Calculations on CoTa (Cmcm, No. 63) with SOGGA (remark: doubtful: it includes the strain energy of another functional's geometry) yield a formation energy of -0.21 eV atom⁻¹.
With MACE-MPA-0 (machine-learned potential), we obtain for Ni2Sc2Si (C2/c, No. 15) a formation energy of -0.71 eV atom⁻¹.